First-principles data

r2SCAN+rVV10 gives CsUTiTe5 [Pmma, orthorhombic] a field gradient Vzz (Cs) of 1.62 ×10²¹ V/m², a field gradient's asymmetry (Cs) of 0.61, a quadrupole coupling size (Cs) of 0.134 MHz, a highest NQR line (Cs) of 0.028 MHz, a field gradient Vzz (Ti) of -2.89 ×10²¹ V/m² and a field gradient's asymmetry (Ti) of 0.04.

r2SCAN+rVV10 gives AgNpI6 [C2/m, monoclinic] a field gradient Vzz (Ag) of -0.56 ×10²¹ V/m² and a field gradient's asymmetry (Ag) of 0.53.

r2SCAN meta-GGA gives Ca2AlVO6 [C2/m] a field gradient Vzz (Ca) of -1.67 ×10²¹ V/m², a field gradient's asymmetry (Ca) of 0.43, a quadrupole coupling size (Ca) of 1.65 MHz, a highest NQR line (Ca) of 0.347 MHz, a field gradient Vzz (Al) of 0.131 ×10²¹ V/m² and a field gradient's asymmetry (Al) of 0.27.

r2SCAN meta-GGA predicts that Y6GaS4 [Cmcm, orthorhombic] has a field gradient Vzz (Ga) of -2.44 ×10²¹ V/m², a field gradient's asymmetry (Ga) of 0.44, a quadrupole coupling size (Ga) of 10.1 MHz and a highest NQR line (Ga) of 5.21 MHz.

r2SCAN+rVV10 gives C4H13NO6P2Zn [P-1] a field gradient Vzz (N) of -0.81 ×10²¹ V/m², a field gradient's asymmetry (N) of 0.60, a quadrupole coupling size (N) of 0.402 MHz, a highest NQR line (N) of 0.362 MHz, a field gradient Vzz (Zn) of -3.57 ×10²¹ V/m² and a field gradient's asymmetry (Zn) of 0.80.

r2SCAN meta-GGA gives Ti3TaN [C2/m, monoclinic] a field gradient Vzz (Ta) of -15.6 ×10²¹ V/m², a field gradient's asymmetry (Ta) of 0.55, a quadrupole coupling size (Ta) of 1194 MHz, a highest NQR line (Ta) of 248 MHz, a field gradient Vzz (N) of -0.29 ×10²¹ V/m² and a field gradient's asymmetry (N) of 0.80.

r2SCAN meta-GGA predicts that Mg4Ni2GaAl [P-6m2, hexagonal] has a field gradient Vzz (Ga) of 12.4 ×10²¹ V/m², a field gradient's asymmetry (Ga) of 0.00, a quadrupole coupling size (Ga) of 51.3 MHz, a highest NQR line (Ga) of 25.6 MHz, a field gradient Vzz (Al) of 4.41 ×10²¹ V/m² and a field gradient's asymmetry (Al) of 0.00.

r2SCAN meta-GGA gives BaPd5As2 [Immm, orthorhombic] a field gradient Vzz (Ba) of 2.65 ×10²¹ V/m², a field gradient's asymmetry (Ba) of 0.44, a quadrupole coupling size (Ba) of 15.1 MHz, a highest NQR line (Ba) of 7.81 MHz, a field gradient Vzz (As) of -12.6 ×10²¹ V/m² and a field gradient's asymmetry (As) of 0.78.